Nd2MnO4 [I4/mmm], on the lattice of Nd2CuO4 by LDA+U (remark: doubtful: the cells may be in different spin or electronic states, so their differences needn't come from the stated change) => magnetic moment 1.4 μB/atom
Li3CaMnN3 [R-3] by HSE06 hybrid DFT => magnetic moment 0.0 μB/atom
KTiOSe [Pmm2], +0.75% biaxial strain in the (100) plane by DFT (PBE) => magnetic moment 0.2 μB/atom
MnFeTi2O6 [R3], at 1.5 GPa by DFT (PBEsol) => magnetic moment 0.1 μB/atom
Mn2FeTa2O8 [C2/c] by PBE+U => magnetic moment 0.0 μB/atom
Ti3MoRuCo [P4mm] by RPBE => magnetic moment 0.1 μB/atom
CoRu [R-3m], on the lattice of CoFe by WC => magnetic moment 0.0 μB/atom
A15 V3Al by SCAN => magnetic moment 0.5 μB/atom
Fe3GaBi [R-3m], +0.8% biaxial strain in the (0001) plane by DFT (PBEsol) => magnetic moment 1.3 μB/atom
Mn3Co [P4/mmm] by LDA (VWN) (remark: doubtful) => magnetic moment 1.4 μB/atom
Fe2Zn2OF6 [Fd-3m] by PBE+U => magnetic moment 0.0 μB/atom
TiCr4C5 [R-3m] by rev-vdW-DF2 => magnetic moment 0.4 μB/atom
LiAg3Rh2O6 [C2/m], +1.5% uniaxial strain along [001] by DFT (PBE) (remark: doubtful: the smearing may have much effect on the result) => magnetic moment 0.2 μB/atom
MnPt2Co [P3m1] by DFT (PBEsol) (remark: not the ground state) => magnetic moment 1.4 μB/atom
Hf2CoNi3Si4 [C222], -2.25% biaxial strain in the (100) plane by r2SCAN meta-GGA => magnetic moment 0.1 μB/atom
half-Heusler DyPtBi, +1.2% biaxial strain in the (001) plane by DFT (PBEsol) => magnetic moment 1.6 μB/atom
Tm4MgHgS8 [F-43m] by DFT-LDA => magnetic moment 0.5 μB/atom
Ti3VO8 [Immm], +0.5% uniaxial strain along [010] by DFT (PBE) => magnetic moment 0.1 μB/atom
Sr3Mn4Al4 [I-43m] by DFT (PBE) => magnetic moment 0.9 μB/atom
La2RuAlO6 [P4/mmm] by RPBE => magnetic moment 0.1 μB/atom
NiPt [P-6m2], +3.6% uniaxial strain along [0001], other dimensions held by DFT-LDA => magnetic moment 0.5 μB/atom [lab value: unstrained NiPt (disordered, Fm-3m): saturation moment per atom 0.25 μB (disordered, vibrating sample magnetometer)]
BaFe2NbO6 [R3] by HSE06 hybrid DFT => magnetic moment 0.1 μB/atom
Ta2Fe2O6F [Imma] by PBE+U => magnetic moment 0.0 μB/atom
SrCo2Ti2O8 [R-3] by r2SCAN meta-GGA => magnetic moment 0.0 μB/atom
EuSe [Fm-3m], on the lattice of EuS by DFT (PBE) => magnetic moment 3.5 μB/atom [lab value: unstrained EuSe (NaCl type, Fm-3m): saturation moment per atom 3.35 μB (0 K, ferromagnetic state in applied field)]
A-type Gd2O3, -3% uniaxial strain along [1-100] by HSE06+D3(BJ) => magnetic moment 2.8 μB/atom
AuCoAs [P-62m] by DFT (PBE) => magnetic moment 0.3 μB/atom
MnAu2 [I4/mmm], +2.4% biaxial strain in the (001) plane by rSCAN => magnetic moment 1.4 μB/atom [lab value: unstrained MnAu2 (tetragonal, I4/mmm): saturation moment per atom 1.16 μB (in a saturating field, field-induced ferromagnetic state, extrapolated to infinite field and 0 K, magnetization)]
VPtSi [F-43m], on the lattice of VNiSi by DFT-LDA => magnetic moment 0.1 μB/atom
Y3Ni13B2 [P6/mmm] by DFT (PBE) => magnetic moment 0.1 μB/atom [lab value: Y3Ni13B2 (phase not stated): saturation moment per atom 0.0139 μB (5 K, in 5 T, weak ferromagnetism)]
Lu4Mn3O12 [I4/mmm] by r2SCAN meta-GGA => magnetic moment 0.5 μB/atom
thortveitite-type Mn2V2O7, +1% biaxial strain in the (100) plane by B3LYP => magnetic moment 0.9 μB/atom